YB4 (space group P4/mbm), Sc substituting for Y, 1 in 8 by DFT-PBEsol → electronic DOS in a window of about ±0.4 eV centered on the Fermi energy 0.119 states/eV per atom
HfZr3Zn8 (space group P3m1) by SCAN+rVV10 → electronic DOS in a window of about ±0.4 eV centered on the Fermi energy 0.911 states/eV per atom
Y4SiPTeSe (space group P2/m) by TM → electronic DOS in a window of about ±0.4 eV centered on the Fermi energy 0.265 states/eV per atom, mixing enthalpy with respect to P2/m Y4SiPSe2 and P2/m Y4SiPTe2 14.38 meV atom⁻¹
NbSe2 (space group P-6m2) by MS0 → electronic DOS in a window of about ±0.4 eV centered on the Fermi energy 0.729 states/eV per atom
Mn4As6S3 (space group R3m) by SCAN (remark: doubtful: the average over energy may be far from the value at the Fermi level itself, and can even change the other way) → electronic DOS in a window of about ±0.4 eV centered on the Fermi energy 0.229 states/eV per atom
HfTa2Nb3N6 (space group P-6m2) by DFT-PBEsol → electronic DOS in a window of about ±0.4 eV centered on the Fermi energy 0.226 states/eV per atom
Pd2Si (space group P31m), Sn(Pd) defect (4-fold site), 1 out of 18 by r²SCAN+SOC → electronic DOS in a window of about ±0.4 eV centered on the Fermi energy 0.236 states/eV per atom
Ba6PtAu2P (space group R3), neutral Au(P) defect, cell size N_atoms = 40 by SG4 → electronic DOS in a window of about ±0.4 eV centered on the Fermi energy 0.725 states/eV per atom
In4SeS (space group Pm) by SOGGA → electronic DOS in a window of about ±0.4 eV centered on the Fermi energy 0.289 states/eV per atom
La2CoNiN (space group P4/mmm) by DFT (r2SCAN) → electronic DOS in a window of about ±0.4 eV centered on the Fermi energy 0.614 states/eV per atom
RuNi3Al4 (space group Cmmm) by hybrid DFT (HSE06) → electronic DOS in a window of about ±0.4 eV centered on the Fermi energy 0.299 states/eV per atom
Nb7Rh (space group R-3m), neutral V(Nb) defect (site 3 of 3), cell size N_atoms = 32 by hybrid DFT (HSE06) → electronic DOS in a window of about ±0.4 eV centered on the Fermi energy 0.731 states/eV per atom